First-principles data

Calculations on gaseous SiHF2Br⁺ (doublet, cation of: bromodifluorosilane) with ωB97X-D3(BJ) yield a Hirshfeld spin population on each F atom of 0.01 and a Hirshfeld spin population on the Br atom of 0.96.